{"compound": "amorphous gallium zinc oxide with an atomic Ga:Zn ratio of 2:1", "system": "O atom (bonded to 3 Ga; 3.27 Å from the defect) at an O vacancy holding two H (charge +2; as one H on metal and a hydroxyl; the missing O was bonded to 2 Ga and 2 Zn; nearest metals Ga at 1.9 Å, Zn at 1.9 Å, Ga at 2.4 Å, Zn at 2.5 Å and Zn at 3.3 Å)", "method": "HSE06 on r²SCAN geometries", "remark": "such values missed their lab check; a learned potential made the glass", "¹⁷O NMR quadrupolar coupling parameter C_Q [MHz]": 5.18}
{"compound": "amorphous indium gallium oxide with an atomic In:Ga ratio of 1:5", "system": "O atom (bonded to 3 Ga; 3.14 Å from the defect) at interstitial H (charge -1; as a hydroxyl; nearest metals Ga at 2.2 Å, Ga at 2.3 Å, Ga at 2.3 Å, Ga at 2.6 Å and Ga at 2.7 Å)", "method": "r2SCAN", "remark": "such values missed their lab check; a learned potential made the glass; metals trap two of the electrons, and in HSE06 such forms are almost never as stable as charge +1; includes a lasting rearrangement of the glass", "¹⁷O NMR quadrupolar coupling parameter C_Q [MHz]": 5.64, "asymmetry ηQ of the quadrupole coupling tensor": 0.19}
{"compound": "amorphous gallium zinc oxide with an atomic Ga:Zn ratio of 1:5", "system": "O atom (bonded to 1 Ga and 2 Zn at 1.81 to 1.92 Å) (the lower in coupling of 2 such), no defects, quench #6", "method": "r²SCAN with semicore states", "remark": "such values missed their lab check; a learned potential made the glass", "¹⁷O NMR quadrupolar coupling parameter C_Q [MHz]": 4.19}
{"compound": "amorphous gallium zinc oxide with an atomic Ga:Zn ratio of 1:1", "system": "O atom (bonded to 1 Ga and 2 Zn at 1.81 to 2.01 Å), no defects, quench #4", "method": "LAK on r²SCAN geometries", "remark": "such values missed their lab check; a learned potential made the glass", "¹⁷O NMR quadrupolar coupling parameter C_Q [MHz]": 4.68}
{"compound": "a-InGaZnO (In:Ga:Zn = 2:3:1)", "system": "O atom (bonded to 1 In, 1 Ga and 1 Zn; 3.55 Å from the defect) at interstitial H (charge -1; as H on metal; nearest metals Zn at 1.7 Å, Zn at 2.0 Å, In at 2.4 Å, In at 2.8 Å and Ga at 3.6 Å)", "method": "HSE06 on r²SCAN geometries", "remark": "such values missed their lab check; a learned potential made the glass; usually not the lowest form at this charge; includes a lasting rearrangement of the glass", "¹⁷O NMR quadrupolar coupling parameter C_Q [MHz]": 4.73}
{"compound": "amorphous gallium zinc oxide with an atomic Ga:Zn ratio of 1:2", "system": "O atom (bonded to 1 Ga and 3 Zn; 2.73 Å from the defect) at an O vacancy holding two H (charge 0; as two H on metals; the missing O was bonded to 1 Ga and 3 Zn; nearest metals Zn at 2.0 Å, Ga at 2.2 Å, Zn at 2.3 Å, Zn at 2.3 Å and Ga at 3.3 Å)", "method": "r2SCAN", "remark": "such values missed their lab check; a learned potential made the glass", "¹⁷O NMR quadrupolar coupling parameter C_Q [MHz]": 2.42, "asymmetry ηQ of the quadrupole coupling tensor": 0.85}
{"compound": "a-InGaZnO (In:Ga:Zn = 1:4:1)", "system": "O atom (bonded to 1 In and 2 Ga at 1.79 to 2.19 Å), no defects, quench #4", "method": "LAK on r²SCAN geometries", "remark": "such values missed their lab check; a learned potential made the glass; the sign means little, as η is near 1", "¹⁷O NMR quadrupolar coupling parameter C_Q [MHz]": 3.47}
{"compound": "amorphous gallium zinc oxide with an atomic Ga:Zn ratio of 5:1", "system": "O atom (bonded to 3 Ga; 3.12 Å from the defect) at an O vacancy holding two H (charge +2; as one H on metal and a hydroxyl; the missing O was bonded to 2 Ga and 1 Zn; nearest metals Ga at 1.8 Å, Ga at 2.1 Å, Zn at 2.5 Å, Ga at 2.9 Å and Ga at 3.1 Å)", "method": "HSE06 on r²SCAN geometries", "remark": "such values missed their lab check; a learned potential made the glass", "¹⁷O NMR quadrupolar coupling parameter C_Q [MHz]": 4.93}